Computed values

Q: What does r2SCAN+U give for Bi2FeGaO6 in R3?
A: The density is 8.58 g/cm³.

Q: What does r2SCAN+rVV10 give for CaCdSn2As4 in I-4?
A: The density is 4.82 g/cm³, the energy above competing phases is 109 meV/atom and the cohesive energy is 3.19 eV/atom.

Task: estimate the DFT-r2SCAN result for hexagonal DyPt4In4 in P63/mmc.
Answer: volume 20.1 Å³ per atom

Task: estimate the DFT-r2SCAN result for Bi$_{2}$SnS$_{4}$ in R$\bar{3}$m.
Answer: electronic permittivity by r2SCAN 15.57

Q: What does DFT-r2SCAN give for Pd$_{3}$InSb$_{2}$ in Cmcm?
A: The density is 9.23 g/cm³, the energy above competing phases is -11 meV/atom, the cohesive energy is 3.79 eV/atom and the states at Fermi level is 0.39 per eV per atom.

Q: What does DFT-r2SCAN give for Mg$_{3}$In$_{2}$S$_{6}$ in P$\bar{3}$m1?
A: The formation energy is -1.24 eV per atom.

Task: estimate the vdW-DF-cx result for 1T-hafnium diselenide.
Answer: magnetic moment 0.00 μB per atom

Task: estimate the DFT-r2SCAN result for Ba7Al4Ge9 in Fmm2.
Answer: formation energy -0.62 eV per atom